Simulation summary

With rVV10, we obtain for ScTaO4 (space group P2/m) a calculated max. energy gap near E_F of 3.297 eV and a calculated ε(lowest unoccupied) − ε(highest occupied) of 3.297 eV.
Calculations on the neutral P self-interstitial in B1 P1 Se4 (space group I-4) (calculated in a cell of 30 atoms) with mBJ yield a calculated ε(lowest unoccupied) − ε(highest occupied) of 0.266 eV.
With vdW-DF2, we obtain for the (100) surface of V5Mo2 (space group C2/m) (4.5 Å film) an electronic DOS in a window of about ±0.2 eV centered on the Fermi energy of 1.453 states/eV per atom.
With DFT-PBEsol, we obtain for a Bi atom occupying a Cd lattice site (site 1 of 2) in Cd3 Mg1 Te4 (space group Amm2) (with 8.33% bismuth) a calculated max. energy gap near E_F of 0.991 eV and a calculated ε(lowest unoccupied) − ε(highest occupied) of 0.000 eV.
With vdW-DF-C09, we obtain for a Pt atom occupying a Nb lattice site in AlB2-type NbB2 (1 out of 8) an electronic DOS in a window of about ±0.4 eV centered on the Fermi energy of 0.310 states/eV per atom.
Calculations on Ni1 Pd5 (space group R32) with DFT-r2SCAN yield a lattice constant a of 4.695 Å and a length of lattice vector c of 13.63 Å.
With TPSS, we obtain for Hf1 Ru4 Zr5 (space group P4/mmm) a formation energy per atom of -0.5 eV per atom.
With DFT (LDA), we obtain for the Fe1 Li1 N1(100) surface (space group Pmn21) (7.1 Å thick layer) (remark: doubtful: it includes the strain energy of another functional's geometry) a surface energy of 2.3 J m⁻².
With HISS+SOC, we obtain for an In atom occupying a Nb lattice site in a sheet of Br2 Nb1 O1 (1 out of 8) an EA of 5.1 eV.
With PBE0, we obtain for a Fe atom occupying an Ir lattice site in I3 Ir1 Te6 (space group R-3c) (1 out of 4) (remark: doubtful: the step to a band edge, which was taken from another method's bands, may not hold here) a calculated max. energy gap near E_F of 2.218 eV and a calculated ε(lowest unoccupied) − ε(highest occupied) of 2.218 eV.
Calculations on Mo5 Ta1 Ti2 (space group P42/mmc) with HISS yield a calculated band gap E_g of 0.0 eV.
With DFT-r2SCAN, we obtain for a C atom occupying a N lattice site (site 2 of 7) in Hf1 N7 Ti2 Zr4 (space group R3m) (with 4.76% carbon) an electronic DOS in a window of about ±0.4 eV centered on the Fermi energy of 0.347 states/eV per atom.
With SevenNet-0+D3(BJ) (machine-learned potential), we obtain for an isolated sheet of Bi1 Se2 (space group C2/m) (3L) a cleavage energy of 0.6 J m⁻².
With SCAN+rVV10, we obtain for Mg2NH (space group Fd-3m) a strong-absorption onset (α = 10 μm⁻¹) of 3.397 eV, an optical reflectance for 589 nm light of 17.20 %, a n at 589 nm of 2.414, a 589 nm extinction coefficient of 0.085, a n at 193 nm of 1.825 and a 193 nm extinction coefficient of 1.470.
Calculations on the Al2 P1 Sb1(110) surface (space group I-42d) (4.1 Å thick layer) with DFT-r2SCAN yield a surface energy of 0.6 J m⁻².
Calculations on C2 Co4 Fe1 Ru1 Sc2 (space group I4/mmm) with DFT-r2SCAN yield a calculated band gap E_g of 0.0 eV.
Calculations on the Cu1 Mo2 Ru1(110) surface (space group P4mm) (9.0 Å thick layer) with SOGGA yield an electronic DOS in a window of about ±0.2 eV centered on the Fermi energy of 0.988 states/eV per atom.
Calculations on the Ga1 In2 P1 Sb2(100) surface (space group I-4m2) (4.4 Å thick layer) with DFT-HSE06 yield a calculated lowest direct band-gap energy E_dir of 1.369 eV.
Calculations on Mg substituting for Zn (next to 4 Sc, 3 Zn and 4 Zr) in Sc2Zr3Zn2 (space group R3m) (1 in 8) with MACE-MPA-0 (machine-learned potential) yield a substitution energy E_sub of 0.7 eV.
With PBEsol+DMFT, we obtain for the (11-20) surface of FeIr2Pd (space group R3m) (4.0 Å film) a long-time d-shell moment in the paramagnet (maximum over sites) of 2.615 Bohr magnetons and a largest instantaneous d-shell magnetic moment of 2.836 Bohr magnetons.
Calculations on an Au atom occupying a Pd lattice site (site 2 of 2) in Ge2 Na1 Pd3 (space group Imma) (1 out of 18) with r²SCAN+SOC (remark: doubtful: it includes the strain energy of another functional's geometry) yield a substitution energy E_sub of 0.9 eV.
Calculations on the Mo5 V2(001) surface (space group C2/m) (20.4 Å thick layer) with DFT-HSE06 (remark: doubtful: it includes the strain energy of another functional's geometry) yield a surface energy of 3.6 J m⁻².
With DFT-PBEsol, we obtain for a Ge atom occupying a Ga lattice site in Ga4 Ir4 Sr3 (space group I-42m) (1 out of 12) a substitution energy E_sub of -0.3 eV.
Calculations on Cu2 S4 V1 (space group P-42m) with optB86b-vdW yield an electronic DOS in a window of about ±0.2 eV centered on the Fermi energy of 0.777 states/eV per atom.
With BEEF-vdW, we obtain for a Cd atom occupying a Zn lattice site in Ga2 Ir3 Zn1 (space group P4/mmm) (1 out of 4) an electronic DOS in a window of about ±0.4 eV centered on the Fermi energy of 0.216 states/eV per atom.
With DSH, we obtain for a Ta atom occupying an Y lattice site in Al1 O3 Y1 (space group Pnma) (1 out of 8) a calculated max. energy gap near E_F of 4.248 eV, a calculated ε(lowest unoccupied) − ε(highest occupied) of 3.819 eV, a cell spin magnetic moment of 2 Bohr magnetons and a maximum atom-resolved spin moment of 1.513 Bohr magnetons.
Calculations on the (0001) surface of Nb3C2 (space group R-3c) (12.5 Å film) with r²SCAN+SOC yield a surface energy of 3.3 J m⁻².
With MACE-MPA-0 (machine-learned potential), we obtain for Al3 Co1 Sc3 Sn2 (space group P-62m) (remark: without LO-TO splitting) an ω_max(Γ) of 341 cm⁻¹.
With BEEF-vdW, we obtain for the Nb2 Si2 W1(101) surface (space group P4/mbm) (9.3 Å thick layer) an electronic DOS in a window of about ±0.2 eV centered on the Fermi energy of 0.648 states/eV per atom.
With PET-MAD-S 1.6 (machine-learned potential), we obtain for the O6 Pt1 Ra2 Sr1(110) surface (space group Fm-3m) (9.1 Å thick layer) a surface energy of 1.3 J m⁻².
Calculations on Cd1 Ge1 K2 S1 Se3 (space group Cm) with DFT-HSE06 yield a calculated band gap E_g of 3.0 eV.
Calculations on As substituting for Se (site 4 of 7) in Hf2Zr3Se7Te3 (space group P1) (1 in 14) with r²SCAN+D3(BJ) yield a substitution energy E_sub of 1.8 eV.